Computed values

Formula; Symmetry; Case; Method; Remark; Result
V2Se3SH2; Pm; -; r2SCAN+D3(BJ); -; "mean interatomic distance between selenium and its 6 nearest neighbouring atoms 2.505 Å; mean interatomic distance between sulfur and its 6 nearest neighbouring atoms 2.408 Å"
MgZn2N2(11-20) surface; #164; t_film = 9.9 Å; r2SCAN; -; surface energy γ 1.68 J/m²
BaAgSi(11-20) surface; #194; t_film = 8.7 Å; r2SCAN; -; density of states within about 0.2 eV of the Fermi energy 0.904 states/eV per atom
MnPd6Ni; #123; Au_Pd defect (next to 2 Mn, 2 Ni and 8 Pd), on 1 of 24 sublattice sites; r2SCAN; doubtful: the cells may be in different spin or electronic states, so their differences needn't come from the stated change; ΔV/V (per-atom volumes) 0.853 %